First-principles data

1. rhombohedral lead tin zirconium oxide PbSnZr2O6 (R3m, no. 160): SevenNet-0 (machine-learned potential) shear modulus (Hill average) 40.71 GPa, Young's modulus (Hill average) 107.8 GPa, elastic constant C11 194.0 GPa, elastic constant C12 93.13 GPa, elastic constant C13 59.87 GPa, elastic constant C33 133.7 GPa